HSE06 gives a disordered solid solution of As₀.₂Bi₁.₈Te₃ (R3̄m) a conduction band edge near k = (0, 0.1, 1.18) relative to the VBM of 1.01 eV.
HSE06 gives a disordered solid solution of BiAsTe₃ (R3̄m) a conduction band edge near k = (0, 0.1, 1.18) relative to the VBM of 0.98 eV.